Computed values

## antiperovskite Sc3InN (#221), r2SCAN structure
r2SCAN + SOC + Boltzmann transport with a constant relaxation time results
remark: the same calculation in r2SCAN missed its lab check on Hall coefficients for a constant mean free path
ordinary weak-field Hall coefficient at 295 K (negative if electron-like): -4.23 ×10⁻¹⁰ m³/C

## a-Al2O3 (7.2 OH/nm²), reaction [C4H4N]* + MoCl5 → Cl* + [C4H4N]MoCl4 at a full inhibitor layer of pyrrole (bound by pyrrole + OH* → C4H4N* + H2O; 2.7 per nm²), less one molecule per cell,, 1.11 nm² cell, gas at 10 Pa
transition-state theory on optB88-vdW//r2SCAN+rVV10 results
remark: not checked against measurements; in the adsorbed product the ligand only bridges to the surface; one patch of a glass that a learned potential made; the slab has a lower form; with estimated vibrations
Arrhenius activation energy of desorption of the gaseous product (400 °C): 1.13 eV
log10 of the rate constant of desorption of the gaseous product in s⁻¹ (400 °C): 10.1